Calculated properties

amorphous-phase InGaZnO4, In atom (bonded to 6 O; 3.55 Å from the defect) at an O vacancy (charge 0; the missing O was bonded to 3 In and 1 Ga; nearest metals In at 1.8 Å, In at 2.0 Å, In at 2.2 Å, Ga at 2.4 Å and Ga at 3.3 Å) by DFT (r2SCAN) (remark: not checked against measurements; a learned potential made the glass; with the core hole its sign may differ) → initial-state In 1s core-level shift (CLS) from the mean In binding energy in the defect-free film 0.18 eV, initial-state ΔBE(In 1s) vs. the same atom without the defect 0.15 eV